First-principles data

monoclinic Si6GeC2Sn3 (Cm) | SevenNet-0 (machine-learned potential) (remark: doubtful: it relaxed to a cell whose proportions differ from the given one's by over 8%) | VRH shear modulus G 24.63 GPa | Young's modulus (Voigt–Reuss–Hill average) 66.01 GPa | highest zone-center phonon frequency of the computed cell 685.0 cm^-1 | Hill-averaged Poisson ratio 0.340 | longitudinal sound velocity v_l (polycrystalline) 4.767 km/s | polycrystalline shear wave velocity 2.347 km/s
tetragonal ordered Hf0.5Zr0.5O2(001) surface (P-42_1m), 12.9 Å film | PBEsol | VBM depth below vacuum 5.76 eV